{"compound": "clean alpha-Al2O3 (1-102)", "system": "ordered monolayer of the alcohol C10H5F17O (R-OH → RO* + H*, R = 1H,1H,2H,2H-perfluorodecyl, H* on a surface anion), 2.05 molecules per nm², 1 per cell", "method": "rev-vdW-DF2", "number of gauche defects in the chains [per cell]": 1, "mean number of surface anchoring bonds [per molecule]": 2, "molecule–substrate bond length d(O–Al) [Å]": 1.82, "molecule–substrate bond length d(F–Al) [Å]": 2.16}
{"compound": "clean NiAl(110) surface", "system": "ordered monolayer of the thiol C8H18S (R-SH → RS* + ½ H2, R = octyl), 3.46 molecules per nm², 2 per cell", "method": "rev-vdW-DF2", "number of gauche defects in the chains [per cell]": 0, "mean number of surface anchoring bonds [per molecule]": 2, "mean molecule–substrate sulfur–nickel bond distance [Å]": 2.28, "mean molecule–substrate sulfur–aluminum bond distance [Å]": 2.37}
{"compound": "clean Ag(111)", "system": "ordered monolayer of the phosphonic acid C11H25O3P (R-PO(OH)2 → RPO3H* + ½ H2, R = undecyl), 3.47 molecules per nm², 1 per cell", "method": "rev-vdW-DF2", "number of gauche defects in the chains [per cell]": 0, "mean number of surface anchoring bonds [per molecule]": 3, "mean molecule–substrate oxygen–silver bond distance [Å]": 2.40}
{"compound": "clean MgO(100) surface", "system": "ordered monolayer of the phosphonic acid C12H27O3P (R-PO(OH)2 → RPO3H* + H*, R = dodecyl, H* on a surface anion), 3.79 molecules per nm², 1 per cell", "method": "rev-vdW-DF2", "number of gauche defects in the chains [per cell]": 0, "mean number of surface anchoring bonds [per molecule]": 2, "mean molecule–substrate oxygen–magnesium bond distance [Å]": 2.05}
{"compound": "hydroxylated rutile SnO2(110), with 4.7 terminal OH and 4.7 bridging OH per nm²", "system": "ordered monolayer of the aminosilane C14H16F17NSi (O-H* + R-SiMe2(NMe2) → O-SiMe2R* + HNMe2, R = 1H,1H,2H,2H-perfluorodecyl), 3.11 molecules per nm², 2 per cell", "method": "rev-vdW-DF2", "remark": "sensitive to the slab's thickness", "number of gauche defects in the chains [per cell]": 0, "mean number of surface anchoring bonds [per molecule]": 1, "mean molecule–substrate silicon–oxygen bond distance [Å]": 1.72}
{"compound": "clean Ni(111)", "system": "ordered monolayer of the phosphonic acid C11H26NO3P (R-PO(OH)2 → RPO3H* + ½ H2, R = 11-aminoundecyl), 3.85 molecules per nm², 1 per cell", "method": "rev-vdW-DF2", "number of gauche defects in the chains [per cell]": 0, "mean number of surface anchoring bonds [per molecule]": 2, "mean molecule–substrate oxygen–nickel bond distance [Å]": 1.96}
{"compound": "bare monoclinic ZrO2(-111)", "system": "ordered monolayer of the alcohol C8H18O (R-OH → RO* + H*, R = octyl, H* on a surface anion), 2.25 molecules per nm², 1 per cell", "method": "rev-vdW-DF2", "number of gauche defects in the chains [per cell]": 0, "mean number of surface anchoring bonds [per molecule]": 1, "molecule–substrate bond length d(O–Zr) [Å]": 2.01}
{"compound": "bare Al(111)", "system": "ordered monolayer of the amine C12H27N (R-NH2 → RNH2*, R = dodecyl), 4.15 molecules per nm², 2 per cell", "method": "rev-vdW-DF2", "number of gauche defects in the chains [per cell]": 0, "mean number of surface anchoring bonds [per molecule]": 1, "mean molecule–substrate nitrogen–aluminum bond distance [Å]": 2.15}
{"compound": "bare Pt(111)", "system": "ordered monolayer of the carboxylic acid C12H24O2 (R-COOH → RCOO* + ½ H2, R = undecyl), 4.28 molecules per nm², 2 per cell", "method": "rev-vdW-DF2", "number of gauche defects in the chains [per cell]": 0, "mean number of surface anchoring bonds [per molecule]": 2, "mean molecule–substrate oxygen–platinum bond distance [Å]": 2.12}
{"compound": "adsorbate-free W2N(001) (tetragonal, β-Mo2N prototype)", "system": "ordered monolayer of the phosphonic acid C18H39O3P (R-PO(OH)2 → RPO3H* + ½ H2, R = octadecyl), 3.64 molecules per nm², 2 per cell", "method": "rev-vdW-DF2", "number of gauche defects in the chains [per cell]": 0, "mean number of surface anchoring bonds [per molecule]": 2.5, "mean molecule–substrate oxygen–tungsten bond distance [Å]": 2.20}
{"compound": "bare Au(111)", "system": "ordered monolayer of the sulfonic acid C12H26O3S (R-SO3H → RSO3* + ½ H2, R = dodecyl), 3.92 molecules per nm², 2 per cell", "method": "rev-vdW-DF2", "remark": "without the herringbone reconstruction", "number of gauche defects in the chains [per cell]": 0, "mean number of surface anchoring bonds [per molecule]": 2, "mean molecule–substrate oxygen–gold bond distance [Å]": 2.31}
{"compound": "clean AlN(10-10) surface", "system": "ordered monolayer of the thiol C11H24S (R-SH → RS* + H*, R = undecyl, H* on a surface anion), 4.32 molecules per nm², 2 per cell", "method": "rev-vdW-DF2", "number of gauche defects in the chains [per cell]": 0, "mean number of surface anchoring bonds [per molecule]": 1.5, "mean molecule–substrate sulfur–aluminum bond distance [Å]": 2.40}
{"compound": "bare Ir(111)", "system": "ordered monolayer of the thiol C11H22S (R-SH → RS* + ½ H2, R = undec-10-enyl), 4.49 molecules per nm², 2 per cell", "method": "rev-vdW-DF2", "number of gauche defects in the chains [per cell]": 0, "mean number of surface anchoring bonds [per molecule]": 2.5, "mean molecule–substrate sulfur–iridium bond distance [Å]": 2.47}